First-principles data

According to PBEsol, TiIrCoAl (F-43m) (at 8 GPa) (remark: without LO-TO splitting) has a highest optical phonon frequency at Γ of 350 cm^-1.
According to r2SCAN, rhombohedral Ti6WO12 (No. 148) (remark: without LO-TO splitting) has a highest optical phonon frequency at Γ of 599 cm^-1.
According to PBEsol, MgAg4Sn (F-43m) (remark: without LO-TO splitting) has a highest optical phonon frequency at Γ of 262 cm^-1.
According to r2SCAN, rhombohedral Ga2B2P3Sb (No. 160) (cell parameters taken from Al2B2P3Sb) (remark: without LO-TO splitting) has a highest optical phonon frequency at Γ of 738 cm^-1.
According to r2SCAN, tetragonal NaCuHgSnSe4 (No. 82) ((110) plane strained biaxially by +1.2%) (remark: without LO-TO splitting) has a highest optical phonon frequency at Γ of 223 cm^-1.
According to PBEsol, beta-SnTe (-2.25% strain along the [001] axis, no transverse cell relaxation) (remark: without LO-TO splitting) has a highest optical phonon frequency at Γ of 58 cm^-1. Measurements on unstrained SnTe (rock salt, Fm-3m) find a zone-centre TO phonon of 3.2 meV (4 K).
According to HSE12, cubic CaZnSn (No. 216) (remark: without LO-TO splitting) has a highest optical phonon frequency at Γ of 205 cm^-1.
At the r2SCAN level, tetragonal SrAgSCl (No. 129) (uniaxially strained by -1.2% along [001]) (remark: without LO-TO splitting) shows a highest optical phonon frequency at Γ of 270 cm^-1.
According to HSE06, trigonal PbGeSi4 (No. 156) (remark: without LO-TO splitting) has a highest optical phonon frequency at Γ of 494 cm^-1.
At the r²SCAN+D3(BJ) level, rhombohedral YSI (No. 166) (remark: without LO-TO splitting) shows a highest optical phonon frequency at Γ of 294 cm^-1.
At the PET-OMat-S (machine-learned potential) level, monoclinic PbSi3 (No. 12) (remark: without LO-TO splitting) shows a highest optical phonon frequency at Γ of 481 cm^-1.
According to r2SCAN, rhombohedral Al2PSb (No. 160) (+2.25% strain along the [0001] axis, no transverse cell relaxation) (remark: without LO-TO splitting) has a highest optical phonon frequency at Γ of 418 cm^-1.